DFT results

We ran DFT-r2SCAN on RhCuZn6 (space group Pmm2, No. 25) and found that its unscreened plasma energy of free electrons is 6.32 eV, its least unscreened plasma energy over polarisations is 4.90 eV, its lowest plasmon is 13.80 eV, its plasmonic quality −ε1/ε2 at 633 nm is 0.56, its sunlight absorbed by an opaque piece is 32 % and its daylight through a 10 nm film is 27 %.
We ran r2SCAN+rVV10 on C17H18BrO2P (space group P-1) and found that its electron mass (at 18° from [111]) is 2.9 m_e, its electron mass (at 4° from [1−10]) is 5.4 m_e and its electron mass (at 22° from [110]) is 6.6 m_e.